- Sr2CoMoO6 [P2_1/c]: r2SCAN+U single-crystal elastic constant C11 239 GPa, single-crystal elastic constant C12 94.5 GPa, single-crystal elastic constant C13 123 GPa, single-crystal elastic constant C22 233 GPa, single-crystal elastic constant C23 101 GPa, single-crystal elastic constant C33 220 GPa
- V4Mn5Si [P4/mmm]: DFT (r2SCAN) single-crystal elastic constant C11 187 GPa, single-crystal elastic constant C12 68.2 GPa, single-crystal elastic constant C13 32.5 GPa, single-crystal elastic constant C33 262 GPa, single-crystal elastic constant C44 91.1 GPa, single-crystal elastic constant C66 101 GPa
- Hf4Ru5In [P4/mmm]: DFT (r2SCAN) single-crystal elastic constant C11 385 GPa, single-crystal elastic constant C12 121 GPa, single-crystal elastic constant C13 116 GPa, single-crystal elastic constant C33 367 GPa, single-crystal elastic constant C44 86.8 GPa, single-crystal elastic constant C66 97.5 GPa
- Hg3Se2S [Cc]: r2SCAN+rVV10 single-crystal elastic constant C11 77.6 GPa, single-crystal elastic constant C12 46.8 GPa, single-crystal elastic constant C13 42.8 GPa, single-crystal elastic constant C22 77.3 GPa, single-crystal elastic constant C23 43.0 GPa, single-crystal elastic constant C33 82.2 GPa
- Ca3Au8Si3 [C2/m]: DFT (r2SCAN) single-crystal elastic constant C44 29.8 GPa, single-crystal elastic constant C55 21.8 GPa, single-crystal elastic constant C66 40.5 GPa, single-crystal elastic constant C15 -7.4 GPa, single-crystal elastic constant C25 -7.5 GPa, single-crystal elastic constant C35 6.1 GPa
- La2Ni [C2/m]: DFT (r2SCAN) single-crystal elastic constant C44 10.0 GPa, single-crystal elastic constant C55 12.5 GPa, single-crystal elastic constant C66 12.7 GPa, single-crystal elastic constant C15 -5.4 GPa, single-crystal elastic constant C25 -0.4 GPa, single-crystal elastic constant C35 8.2 GPa
- Zr6P2S [C2/m]: DFT (r2SCAN) single-crystal elastic constant C44 82.7 GPa, single-crystal elastic constant C55 73.4 GPa, single-crystal elastic constant C66 100 GPa, single-crystal elastic constant C15 9.9 GPa, single-crystal elastic constant C25 -3.2 GPa, single-crystal elastic constant C35 -12.2 GPa
- Hf8C2N3 [C2/m]: DFT (r2SCAN) single-crystal elastic constant C44 102 GPa, single-crystal elastic constant C55 116 GPa, single-crystal elastic constant C66 105 GPa, single-crystal elastic constant C15 12.3 GPa, single-crystal elastic constant C25 7.0 GPa, single-crystal elastic constant C35 -0.4 GPa
- Y4GePS2 [P2/m]: DFT (r2SCAN) single-crystal elastic constant C44 70.6 GPa, single-crystal elastic constant C55 70.2 GPa, single-crystal elastic constant C66 59.1 GPa, single-crystal elastic constant C15 -18.8 GPa, single-crystal elastic constant C25 16.2 GPa, single-crystal elastic constant C35 0.3 GPa
- RbVOF3 [Pbam]: r2SCAN+U single-crystal elastic constant C44 21.4 GPa, single-crystal elastic constant C55 18.9 GPa, single-crystal elastic constant C66 11.8 GPa
- C7H7ClO4 [P-1]: r2SCAN+rVV10 single-crystal elastic constant C44 9.3 GPa, single-crystal elastic constant C55 8.5 GPa, single-crystal elastic constant C66 8.0 GPa, single-crystal elastic constant C14 2.5 GPa, single-crystal elastic constant C15 1.3 GPa, single-crystal elastic constant C16 0.9 GPa
- Fe2TiV3(PO4)6 [P1]: r2SCAN+U single-crystal elastic constant C24 -11.9 GPa, single-crystal elastic constant C25 0.7 GPa, single-crystal elastic constant C26 -28.9 GPa, single-crystal elastic constant C34 -9.5 GPa, single-crystal elastic constant C35 -16.3 GPa, single-crystal elastic constant C36 -5.7 GPa
- Nb8Al [Fmmm]: DFT (r2SCAN) single-crystal elastic constant C11 243 GPa, single-crystal elastic constant C12 139 GPa, single-crystal elastic constant C13 131 GPa, single-crystal elastic constant C22 232 GPa, single-crystal elastic constant C23 138 GPa, single-crystal elastic constant C33 238 GPa
- Sr2CaGaO [P4/mmm]: r2SCAN+rVV10 single-crystal elastic constant C11 81.1 GPa, single-crystal elastic constant C12 20.8 GPa, single-crystal elastic constant C13 32.5 GPa, single-crystal elastic constant C33 104 GPa, single-crystal elastic constant C44 39.4 GPa, single-crystal elastic constant C66 31.8 GPa
- Pd3Ge [Immm]: DFT (r2SCAN) single-crystal elastic constant C11 170 GPa, single-crystal elastic constant C12 138 GPa, single-crystal elastic constant C13 168 GPa, single-crystal elastic constant C22 258 GPa, single-crystal elastic constant C23 101 GPa, single-crystal elastic constant C33 205 GPa
- Y6ZnSi2 [Immm]: DFT (r2SCAN) single-crystal elastic constant C44 41.6 GPa, single-crystal elastic constant C55 49.4 GPa, single-crystal elastic constant C66 47.8 GPa
- cubic Laves phase ScIr2: DFT (r2SCAN) single-crystal elastic constant C11 341 GPa, single-crystal elastic constant C12 184 GPa, single-crystal elastic constant C44 132 GPa
- C3H6AgClN4 [Pnma]: r2SCAN+rVV10 single-crystal elastic constant C44 2.6 GPa, single-crystal elastic constant C55 17.1 GPa, single-crystal elastic constant C66 4.4 GPa
- Zr2TeSe2 [Immm]: r2SCAN+rVV10 single-crystal elastic constant C44 31.3 GPa, single-crystal elastic constant C55 59.5 GPa, single-crystal elastic constant C66 31.4 GPa
- CrNi6Ag [P4/mmm]: DFT (r2SCAN) single-crystal elastic constant C11 253 GPa, single-crystal elastic constant C12 151 GPa, single-crystal elastic constant C13 146 GPa, single-crystal elastic constant C33 251 GPa, single-crystal elastic constant C44 111 GPa, single-crystal elastic constant C66 117 GPa
- Nb4Ni [Fmmm]: DFT (r2SCAN) single-crystal elastic constant C11 230 GPa, single-crystal elastic constant C12 160 GPa, single-crystal elastic constant C13 144 GPa, single-crystal elastic constant C22 255 GPa, single-crystal elastic constant C23 139 GPa, single-crystal elastic constant C33 266 GPa
- Sc6GeS3 [P2_1/m]: DFT (r2SCAN) single-crystal elastic constant C46 7.0 GPa
- V2(PO4)3 [P-1]: r2SCAN+U single-crystal elastic constant C11 144 GPa, single-crystal elastic constant C12 10.4 GPa, single-crystal elastic constant C13 46.9 GPa, single-crystal elastic constant C22 133 GPa, single-crystal elastic constant C23 43.7 GPa, single-crystal elastic constant C33 86.5 GPa
- Ba3PdIn [C2/m]: DFT (r2SCAN) single-crystal elastic constant C44 12.9 GPa, single-crystal elastic constant C55 6.8 GPa, single-crystal elastic constant C66 10.3 GPa, single-crystal elastic constant C15 1.5 GPa, single-crystal elastic constant C25 -1.1 GPa, single-crystal elastic constant C35 2.1 GPa